First-principles data

formula, symmetry, system, method, remark, result
2H-MoS2, -, "Re-on-Mo substitution (ReMo), net spin 0 μB at charge +1 and 1 μB at charge 0", HSE06 + one-dimensional multiphonon theory, "the carrier changes its orbital on the way; other routes probably dominate; such values missed their lab check badly, and real capture can be far faster", "direct nonradiative multiphonon hole capture cross section at room temperature, initial charge state 0 2.4e-21 cm²; direct nonradiative multiphonon hole capture cross section at T = 150 K, initial charge state 0 3.8e-24 cm²; direct nonradiative multiphonon hole capture cross section at T = 450 K, initial charge state 0 7.6e-20 cm²; direct multiphonon hole capture coefficient at room temperature for the defect in charge state 0 3.4e-14 cm³/s; Ea(σp) near 300 K, q = 0 before capture 0.24 eV"
reaction MoH2Cp2* → MoHCp2* + H* on Si-terminated tetragonal MoSi2(112) precovered with 7.3 H per nm², -, 1.65 nm² cell, harmonic transition-state theory on RPBE//rev-vdW-DF2, "the surface itself rearranges; may be too fast, as any rise to the separated fragments isn't counted", log10 k_fwd (s⁻¹) at 200 °C 5.9; log10 k_fwd (s⁻¹) at 300 °C 7.1; log10 k_fwd (s⁻¹) at 400 °C 7.9
Q³ α-cristobalite SiO2(101) surface (4.9 SiOH nm⁻²), -, "band of the torsion of OH bonded to Zr (one mode per cell) at the reacting site after the step Zr-O-H* + Hf(NMe2)4 → Zr-O-Hf(NMe2)3* + HNMe2 (earlier: ZrCl4 binds at O-H and loses Cl as HCl, then H2O replaces the grafted group's Cl with OH, releasing HCl (three times)), 1.6 nm² cell", rev-vdW-DF2, "not checked against measurements; the product may have lower forms; less sure, as it couples to atoms that were held", per-cell infrared absorption intensity for light polarized normal to the surface 61 km/mol
the reaction AlCl3* → AlCl2* + Cl* on Al-terminated RuAl(100) precovered with 14.9 Al per nm², -, 1.07 nm² cell, r2SCAN+rVV10//rev-vdW-DF2, the same calculation in rev-vdW-DF2 missed its lab check on clean surfaces' barriers; the layer is metastable; the clean surface's value is doubtful, difference in gas-referenced transition-state energy between the covered and clean surfaces (covered − clean) 0.69 eV
pristine Ta(110), -, "band of the bend of CH bonded to two C and two Ta (mixed with the skeletal bend at CH bonded to two C and two Ta; the 9th highest in wavenumber of 9 such; one mode per cell) at the reacting site after the step RuCp2 → Ru(C5H5)* + C5H5*, 1.2 nm² cell", rev-vdW-DF2, not checked against measurements; the product may have lower forms, per-cell infrared absorption intensity for light polarized normal to the surface 0.6 km/mol
elementary step MoO2F2* → MoOF2* + O* on B-covered Mo(110) with 23.2 preadsorbed B atoms per nm², -, 1.12 nm² cell, RPBE//rev-vdW-DF2, -, "ETS − EIS, with the adsorbed reactant as initial state 0.60 eV"
alpha-Al2O3, -, "complex formed by a Hf-on-Al substitution and a Ca-on-Al substitution (HfAl–CaAl), charge +1, spin 1/2, about C1 symmetry, nucleus: Al with 6 O at 1.80 to 2.01 Å, 1.97 Å from the atom with the most spin", HSE06 hybrid DFT, the isotropic part lacks core polarization, isotropic hyperfine parameter a for ²⁷Al -15.8 MHz; ²⁷Al anisotropic hyperfine constant b (A∥ = a + 2b) -0.57 MHz
pristine Rh(111), -, "band of the in-plane vibration of H bonded to three Rh (the lower in wavenumber of 2 such; one mode per cell) at the reacting site after the step H2O → OH* + H* (H2O dissociates at a bond to H), 1.0 nm² cell", r2SCAN+rVV10, such values missed their lab check in r2SCAN+rVV10; the product may have lower forms, harmonic normal-mode frequency 744 cm^-1; harmonic vibrational frequency upon H-to-D isotopic substitution 526 cm^-1
gaseous In(C2H5)2(CH3), -, -, ωB97X-D3(BJ), -, dipole moment μ 0.24 D
"hydroxylated monoclinic ZrO2(-111), with 4.5 bridging OH per nm²", -, "C atom (bonded to 3 H and N; C-N 1.42 Å) of intact adsorbed Ta(NMe2)5, coverage 0.75 per nm²", r2SCAN ΔSCF on r2SCAN+rVV10 geometries, "not checked against measurements; at best metastable, as a reacted form is lower; a bond of the surface opens", core-level C 1s binding-energy shift relative to C bonded to 3 H and N in gaseous Ta(NMe2)5 -0.88 eV; initial-state part of the C 1s shift (relative to C bonded to 3 H and N in gaseous Ta(NMe2)5) 0.42 eV; final-state (screening) part of the C 1s shift (relative to C bonded to 3 H and N in gaseous Ta(NMe2)5) -1.30 eV
wurtzite GaN with Mg on 4.17% of the cation sites and Sn on 4.17% of the cation sites, -, "stress-free, one quasi-random Ga44Mg2Sn2N48 cell, uniform polarization reversal through the layered hexagonal structure", r2SCAN+rVV10, -, volume per cation site at the transition state 22.50 Å3; c/a (TS) 1.413; calculated VBM–CBM gap (at the transition state) 1.68 eV
CH2C(CH)N adsorbed on CoSi2(110) exposing both Co and Si atoms, -, -, rev-vdW-DF2, this method missed its lab check, "ΔEf (vs. CH4(g), NH3(g), H2(g)) 2.50 eV"
O vacancy in amorphous In–Ga–O with a cation ratio In:Ga of 2:1, -, "29 sampled sites that can trap electrons, Fermi level at the conduction band minimum", HISS, a learned potential made the glass; not checked against measurements, percentage of sites favoring the +2 charge state energetically 59 %; percentage of sites favoring the 0 charge state energetically 41 %
NTa, "P-6m2, hexagonal", "Rh diffusion via vacancies, on N's site, paired with a vacancy of N", optB86b-vdW on r2SCAN geometries, not checked against measurements, "vacancy–solute binding energy, positive for attraction 1.02 eV"
"N-covered InP(110) at a coverage of 1.4 N atoms/nm², starting from the clean surface", -, "reaction 1/2 N2(g) → N(surface), 1.47 nm² cell", r2SCAN+rVV10, "this method missed its lab check on metals; a rebuilt layer, which a real surface needn't reach; this coverage is unstable against its neighbours, or a lower structure was missed", "integral reaction energy at this coverage, averaged from zero coverage 0.60 eV"
aqueous-phase H2SO5 oxidation of the Si(SiH3)3-SiH3 cluster model of Si at its Si-Si bond, -, "3 further explicit waters, etchant at 1 mol/L, its parts already together, one-step oxidation", ωB97M-V/C-PCM//B3LYP-D4, this method missed its lab check, "Gibbs energy change ΔG for forming the prereaction complex from the separated reactants at 25 °C 37.4 kJ mol⁻¹; ΔGTS relative to separated reactants, 2 Si-O bond formations, Si-Si scission, O-O scission and transfer of 2 H, 25 °C 150.1 kJ mol⁻¹; ΔG of the product complex vs. separated reactants (25 °C) -444.7 kJ mol⁻¹"
clean Ge(001)-2×1, -, "reaction AsCl3(g) → AsCl2* + Cl* (dissociative adsorption; the two halves go to the two atoms of one dimer) at whichever two nearby dimer atoms give the lowest path (bare Ge and bare Ge), 2.56 nm² cell", transition-state theory on HSE06-D3(BJ)//r2SCAN+rVV10, r2SCAN+rVV10 missed its lab check on barriers, log10(k/s⁻¹) from the adsorbed state at 300 °C 11.8; log10(k/s⁻¹) from the adsorbed state at 400 °C 11.9; log10(k/s⁻¹) from the adsorbed state at 500 °C 11.9
HCOOH adsorbed on Ir(111) precovered with 1.9 (MeCp) per nm², -, 1.61 nm² cell, r2SCAN+rVV10//rev-vdW-DF2, the same calculation in rev-vdW-DF2 missed its lab check on clean surfaces; the clean surface's cell may differ in width, "E_ads − E_ads(clean surface), positive if weaker 0.14 eV"
zinc-blende CdTe, -, "P-on-Te substitution (PTe), with the pure elements as reservoirs", rev-vdW-DF2 with HSE06 band edges, not checked against measurements, formation energy ΔEf with the Fermi level at the center of the bandgap 1.06 eV; thermodynamically stable charge state at EF = E_VBM + Eg/2 -1 e
ferroelectric orthorhombic HfO2, -, "complex formed by an O-site vacancy and an Y-on-Hf substitution (VO–YHf), in its lowest form at each charge", r2SCAN meta-GGA, the supercell may bias an open shell's anisotropy; not checked against measurements, "rate of change of formation energy with (001) in-plane biaxial tensile strain at charge 0 -57 meV/%; ∂E_form/∂ε for [100] uniaxial loading with free lateral relaxation, tensile strain positive, charge 0 -17 meV/%"
InGaZnO4 quenched into the amorphous state at 3 K ps⁻¹, -, "In atom (bonded to 6 O; 3.51 Å from the defect) at an O vacancy with one H 3.4 Å away (charge -1; as H on metal; the missing O was bonded to 2 Ga and 2 Zn; the metals nearest to the vacant site are Zn at 1.3 Å, Zn at 1.6 Å, Ga at 2.3 Å, In at 2.8 Å and Ga at 3.2 Å)", r2SCAN meta-GGA, "not checked against measurements; a learned potential made the glass; it may ionize in a larger cell; metals trap two of the electrons, and in HSE06 such forms are almost never as stable as charge +1; without the cell's charged background, about 0.2 eV higher per unit of positive charge; with the core hole its sign may differ", "initial-state indium 1s core-electron binding energy minus its mean value in the film without defects -0.72 eV; ΔEB(In 1s, initial state) with respect to the same site in the defect-free cell -0.33 eV"
the transition state of the gas-phase protolysis Ti(CH3)Cl3 + CH3CH(CH3)OH → Ti(CH3CH(CH3)O)(CH3)Cl2 + HCl, -, singlet path, ωB97X-D3(BJ), -, imaginary frequency magnitude 651 cm^-1; net Hirshfeld charge on the first reactant moiety -0.10 e
(001)Si/Al2O3 structure, -, Si atom (bonded to 1 H at 1.59 Å and 3 Si at 2.33 to 2.34 Å; bonded to the added H; 8.4 Å into the Si from the other interface) at interstitial H (charge +1; 7.8 Å into the Si from the interface) in a stack, HSE06 ΔSCF, atoms' shifts narrowly missed their lab check; one small model of the interface; the frozen core made Si's shifts 12% too large in test molecules, Si 2p core-level shift relative to the same atom in the defect-free structure 1.13 eV
"aniline adsorbed on fluorinated wurtzite ZnO(0001), with 5.6 bridging F per nm²", -, "coverage 0.92 per nm², intact", rev-vdW-DF2//r2SCAN+rVV10, not checked against measurements; the slab has an unscreened polarization field; a bond of the surface opens, Ead (negative values indicate attraction to the surface) -1.83 eV